r²SCAN gives CeNi6Zn6 in Immm a compression modulus of 141 GPa.
r²SCAN gives the (010) facet of barium tin sulfide BaSnS<sub>2</sub> in P2<sub>1</sub>/c a surface energy of 0.25 J m⁻².
r²SCAN predicts that thiospinel CuTi<sub>2</sub>S<sub>4</sub> in Fd-3m has a rigidity modulus of 41 GPa and an E-modulus of 108 GPa.
PBEsol+DMFT at 600 K with no U on the anions and a fixed double counting gives Mn2ZnN in Cmcm (double counting: fixed, bands: pbesol, kelvin: 600) a smaller of the magnetic-ion shares of the valence and conduction band edge states in DMFT, taken as 0 when no gap exists or a wide band sets it of 0.00 %.
r²SCAN gives MgTi5N6 in C2/m an atomic volume of 9.5 Å³/atom.
r²SCAN gives the thorium nickel germanide ThNiGe<sub>3</sub> in P2/m a magnetic moment per atom of 0.00 Bohr magnetons per atom.
r²SCAN predicts that the (101) surface of Mo2N in I41/amd has a surface energy of 2.31 J m⁻².
r²SCAN gives beta-gadolinium dihydride a (V<sub>filled</sub> − V<sub>empty</sub>)/V<sub>empty</sub> for H insertion of 6.1 %, an average hydrogen binding energy of 1.14 eV, an energy of the fully H-extracted structure relative to competing phases of 64 meV atom⁻¹ and an absolute H-induced volumetric strain relative to the emptied crystal of 6.14 %.
r²SCAN gives Li4Pt3Si in R32 a magnetic moment per atom of 0.00 Bohr magnetons per atom.
r²SCAN gives the lead titanium oxide PbTi<sub>2</sub>O<sub>6</sub> in P-31m a calculated VBM–CBM gap of 1.48 eV.
GGA-PBEsol gives the Ti-Ir-Al compound Ti<sub>3</sub>Ir<sub>3</sub>Al<sub>2</sub> in R3m a magnetic moment per atom of 0.00 Bohr magnetons per atom.
r2SCAN+D4 predicts that C5H8S2 in P21/c has a lattice energy of 79.7 kJ/mol.